DFT results

## CuBiS (copper bismuth sulfide) [P1, triclinic]
TM results
remark: doubtful: it includes the strain energy of another functional's geometry
formation enthalpy: -0.09 eV per atom

## NbMoGa6 [P4/mmm]
LDA results
remark: doubtful: it includes the strain energy of another functional's geometry
formation enthalpy: -0.24 eV per atom

## Pb2HfTiO6 (lead hafnium titanium oxide) [P4/mmm, tetragonal]
rSCAN results
formation enthalpy: -2.71 eV per atom

## intermetallic Y3Pd2In7 [R-3m, rhombohedral]
MACE-MPA-0 (machine-learned potential) results
formation enthalpy: -0.43 eV per atom

## intermetallic MnCo2In [Fm-3m, cubic]
HSE06 results
remark: doubtful
formation enthalpy: -0.16 eV per atom

## intermetallic TiMnCo6 [P4/mmm, tetragonal]
BEEF-vdW results
remark: doubtful
formation enthalpy: -0.06 eV per atom

## intermetallic ZrRh6Al [P4/mmm, tetragonal]
MS2 results
remark: doubtful: it includes the strain energy of another functional's geometry
formation enthalpy: -0.60 eV per atom

## Zr6SiGe5 [C2, monoclinic]
r2SCAN results
formation enthalpy: -0.88 eV per atom

## Cs2HfO3 [Cmce]
LDA results
remark: doubtful: it includes the strain energy of another functional's geometry
formation enthalpy: -2.65 eV per atom

## InSiTe3 [P-31m, trigonal]
vdW-DF2 results
formation enthalpy: -0.18 eV per atom

## Ti2ZrSe4Te2 [P-3m1, trigonal]
r²SCAN+D3(BJ) results
formation enthalpy: -1.24 eV per atom

## MoCo2NiSi5 (molybdenum cobalt nickel silicide) [Cm, monoclinic]
HSE06 results
remark: doubtful: it includes the strain energy of another functional's geometry
formation enthalpy: -0.28 eV per atom